[DFT (PBE)] Cu2MnGeS4 (Pmn21), +4.5% shear strain between [001] and [100]: total magnetic moment per atom = 0.62 μB per atom
[hybrid DFT (HSE06)] IrLaBa2O6 (No. 148), (0001) plane strained biaxially by +2.4%: total magnetic moment per atom = 0.20 μB per atom
[DFT (PBE)] GaPdV (No. 38): total magnetic moment per atom = 0.00 μB per atom
[DFT (r2SCAN)] alpha-chromium(III) oxide, (10-10) plane strained biaxially by -2%: total magnetic moment per atom = 0.00 μB per atom
[DFT (PBEsol)] VSeTe, 2D sheet: total magnetic moment per atom = 0.30 μB per atom
[LAK] Sc2FeAlO6 (C2/m) (remark: doubtful): total magnetic moment per atom = 0.46 μB per atom
[DFT (PBEsol)] CrWN2 (P-62m): total magnetic moment per atom = 0.35 μB per atom
[DFT-LDA] VTiNb2Se8 (No. 12), (001) plane strained biaxially by +1.5%: total magnetic moment per atom = 0.14 μB per atom
[DFT (PBEsol)] VNbHf2O8 (No. 35), [100] axis strained uniaxially by -2%: total magnetic moment per atom = 0.17 μB per atom
[DFT (PBEsol)] AgCuMn2Sb2 (P-4m2): total magnetic moment per atom = 0.00 μB per atom
[PBE+U] Ni3Zr2O8 (No. 15): total magnetic moment per atom = 0.31 μB per atom
[DFT (PBEsol)] AlFeLa2O6 (No. 123), under 4 GPa pressure (remark: doubtful): total magnetic moment per atom = 0.24 μB per atom